Computed values

LDA predicts that the (AlN)_7(GaN)_3 stack between GaN and Zr (ε = −2.4%, In in channel layer 3) (remark: planes in order from the GaN) has a 2DEG sheet density of 17.5 10¹²/cm², a mean barrier height ⟨ΦB⟩ of 1.84 eV, a smallest out-of-plane buckling of a nitride atomic layer of 0.59 Å, a 2DEG depth z_2DEG of 5.64 Å and a subband spacing of 1.21 eV.
LDA predicts that NbN on nitride planes Al·Al·Al·Al·Ga·Al on GaN at +0% strain, In in channel plane 2 (remark: planes in order from the GaN) has a 2DEG sheet density of 5.44 10¹²/cm², a smallest out-of-plane buckling of a nitride atomic layer of 0.54 Å, a 2DEG depth z_2DEG of 3.57 Å and a subband spacing of 0.804 eV.
DFT (PBEsol) predicts that the TiC/AlN/GaN heterostructure under −2.4% strain with a 14-monolayer barrier and In in plane 3 of the channel (remark: planes in order from the GaN) has a 2DEG sheet density of 19.1 10¹²/cm², a mean barrier height ⟨ΦB⟩ of 2.34 eV, a smallest out-of-plane buckling of a nitride atomic layer of 0.60 Å, a 2DEG depth z_2DEG of 5.76 Å and a subband spacing of 1.18 eV.
PBE gives the +0.5%-strained heterostructure on GaN with the barrier sequence (AlN)_11(GaN)_2, a top contact of NbC and In incorporated in channel plane 5 (remark: planes in order from the GaN) a 2DEG sheet density of 18.3 10¹²/cm², a smallest out-of-plane buckling of a nitride atomic layer of 0.57 Å, a 2DEG depth z_2DEG of 9.92 Å and a subband spacing of 0.863 eV.
LDA predicts that the TaC/AlN/GaN heterostructure at +0% strain with 12 monolayers of AlN and In in atomic layer 2 of the channel (remark: planes in order from the GaN) has a 2DEG sheet density of 25.0 10¹²/cm², a mean barrier height ⟨ΦB⟩ of 2.13 eV, a smallest out-of-plane buckling of a nitride atomic layer of 0.54 Å, a 2DEG depth z_2DEG of 3.44 Å and a subband spacing of 0.846 eV.
LDA gives the Sc/AlN/GaN heterostructure under +0% strain with a six-monolayer barrier and In in monolayer 6 of the channel (remark: planes in order from the GaN) a 2DEG sheet density of 31.7 10¹²/cm², a mean barrier height ⟨ΦB⟩ of 1.20 eV, a smallest out-of-plane buckling of a nitride atomic layer of 0.54 Å, a 2DEG depth z_2DEG of 11.0 Å and a subband spacing of 0.629 eV.
PBE predicts that HfN on nitride planes Al·Al·Al·Al·Al·Al·Al·Al·Al·Al on GaN at −2% strain, Al in channel plane 6 (remark: planes in order from the GaN) has a 2DEG sheet density of 28.2 10¹²/cm², a mean barrier height ⟨ΦB⟩ of 1.23 eV, a smallest out-of-plane buckling of a nitride atomic layer of 0.60 Å, a 2DEG depth z_2DEG of 12.8 Å and a subband spacing of 0.200 eV.
PBE gives Hf on nitride planes Al·Al·Al·Al·Al·Al·Al·Al·Al·Al·Al·Al·Al·Ga on GaN at +0% strain, In in channel plane 3 (remark: planes in order from the GaN) a 2DEG sheet density of 32.9 10¹²/cm², a smallest out-of-plane buckling of a nitride atomic layer of 0.57 Å, a 2DEG depth z_2DEG of 5.75 Å and a subband spacing of 0.978 eV.